DFT results

With transition-state theory on rev-vdW-DF2//r2SCAN+rVV10, we obtain for the reaction O-Mn(iPr-amd)* + N2H4 → O-Mn(NHNH2)* + HiPr-amd (co-reactant's ligand exchange; following O-H* + Mn(iPr-amd)2 → O-Mn(iPr-amd)* + HiPr-amd; the grafted Mn is bonded to one O and one OH of the surface; iPr-amd = N,N'-diisopropylacetamidinato) on α-cristobalite SiO2(101) with 4.9 single silanols per nm² (1.63 nm² cell) (remark: r2SCAN+rVV10 missed its lab check on barriers; a barrierless path may exist; a lower path may exist; the products lie above the transition state) a log10(rate/s⁻¹) per free site from the gas at 1 Torr, 400 °C of 4.4, a log k (base 10, s⁻¹) referenced to the adsorbed state, T = 100 °C of 5.8, a log k (base 10, s⁻¹) referenced to the adsorbed state, T = 200 °C of 7.3, a log k (base 10, s⁻¹) referenced to the adsorbed state, T = 300 °C of 8.2 and a log k (base 10, s⁻¹) referenced to the adsorbed state, T = 400 °C of 8.9.
Calculations on the homogeneous gas-phase silylation step HfI4 + SiHCl3 → Hf(SiCl3)I3 + HI with ωB97X-D3(BJ) yield a reacting Hf-I bond length in reactant 1 of 2.64 angstrom, a Hf-I Mayer BO (reacting bond, reactant 1) of 1.26, a Hirshfeld charge q_Hf in reactant 1 of 0.39 e, a R_H–Si (reacting bond in reactant 2) of 1.47 angstrom and a Mayer bond order of the reacting H-Si bond in the second reactant of 0.94.
With optB88-vdW//rev-vdW-DF2, we obtain for WOF4* → WF4* + O* on I-precovered, Si-terminated tetragonal WSi2(112) (5.6 I/nm²) (1.24 nm² cell) (remark: the same calculation in rev-vdW-DF2 missed its lab check on clean surfaces' barriers; the layer has a lower arrangement that the search missed; the surface itself rearranges; the layer rearranges into a higher form than its reference, and a lower one may exist; may include a further rebuilding of the surface; DFT didn't follow the whole path) an Ea,app (from the gas-phase reactant) of 1.94 eV.
With HSE06-D3(BJ) on r2SCAN+rVV10 geometries, we obtain for 1H-MoS2 monolayer (free-standing) with two nearest-possible S vacancies on opposite faces, plus one F atom (where it lands) a total spin moment Ms of 1 μB and a calculated Γ-point band gap (79-atom sheet supercell) of 1.07 eV.
Calculations on the complex formed by substitutional Ge on the Al site and substitutional Mg on the Al site in wurtzite AlN (space group P63mc, no. 186) (in its lowest form at each charge) with HSEsol (remark: its two charges lie on unlike sites or axes; not checked against measurements) yield a charge-state transition level (0/1+) referenced to the VBM of 0.19 eV, a dε(+1/0)/dP, referenced to the VBM of -4 meV/GPa and a pressure coefficient of the (+1/0) transition level relative to the conduction band, as depth below the CBM of 47 meV/GPa.
Calculations on Pca2₁ HfO2 with 3.12% Be on cation sites, compensated by vacancies on 1.56% of O sites ((111) film at -2% biaxial strain, one quasi-random Hf31BeO63 cell, lowest unconstrained path found for polarization reversal in 32 formula units) with HSE06 on r2SCAN+rVV10 geometries yield a calculated band gap (at the transition state) of 5.22 eV.
With r2SCAN ΔSCF on r2SCAN+rVV10 geometries, we obtain for an O atom (bonded to H and C, and to Al of the surface; donating an H bond to O) of intact adsorbed MeOH on hydroxyl-terminated alpha-Al2O3(0001) with 5.1 terminal and 5.1 bridging OH groups per square nanometer (coverage 0.73 per nm²) (remark: not checked against measurements; a bond of the surface opens) an O 1s core-level shift relative to O bonded to H and C in gas-phase methanol of 1.04 eV, an initial-state part of the O 1s shift (relative to O bonded to H and C in gaseous MeOH) of 2.73 eV and a final-state (screening) part of the O 1s shift (relative to O bonded to H and C in gaseous MeOH) of -1.69 eV.
Calculations on a Cl atom (bonded to Ge; 2.1 Å above the adsorbate-free surface's top heavy atom; one of 2 alike) of intact adsorbed GeCl4 on Ir(111)-(2×2) with 0.25 ML of O in fcc sites (coverage 0.98 per nm²) with PBEsol ΔSCF on r2SCAN+rVV10 geometries (remark: its lab check passed, but had no case like this; at best metastable, as a reacted form is lower) yield a Cl 2p3/2 core-level binding energy (CLBE, Fermi-level reference, aligned to one measured peak) of 198.25 eV.
With r2SCAN+rVV10, we obtain for an O atom (bonded to C and Ru; O-C 1.27 Å, O-Ru 2.05 Å) of intact adsorbed Ru(acac)3 on clean (0001) surface of ruthenium (coverage 0.63 per nm²) (remark: partly dissociated, with a bond stretched by over 18%) a Δz above the uppermost heavy atom of the adsorbate-free surface of 4.2 angstrom.
Calculations on the band of the Mo-O stretch of O bonded to Mo and Si (mixed with the Si-O stretch of O bonded to Mo and Si; one mode per cell) at the reacting site before the step O-H* + O-MoO2Cl* → (O)2MoO2* + HCl (earlier: MoO2Cl2 binds at O-H and loses Cl as HCl) on fully passivated Si(100)-2×1 with one OH on each dimer atom along one side of the row and one H on each along the other (1.2 nm² cell) with rev-vdW-DF2 yield an average length of the bonds undergoing the stretching vibration of 1.842 angstrom.
Calculations on Al(CH2CHCH2)(N(CH3)2)2 adsorbed on the Al-terminated (10-11) facet of Ni2Al3 with rev-vdW-DF2 (remark: this method missed its lab check) yield a surface binding energy of the adsorbate, Eb (negative if bound) of -3.43 eV and a formation energy relative to Al(s), CH4(g), NH3(g) and H2(g) of 3.24 eV.
With r2SCAN, we obtain for antipolar orthorhombic (Pbca) Hf0.25Zr0.75O2 doped with 6.25 cat.% Gd, charge-compensated by oxygen vacancies on 1.56% of the O sites (stress-free, one quasi-random Zr23Hf7Gd2O63 cell) (remark: not checked against measurements) a short lattice constant of the pseudocubic cell of 5.057 angstrom, a bpc (apc ≤ bpc ≤ cpc) of 5.122 angstrom and a largest pseudocubic lattice parameter of 5.278 angstrom.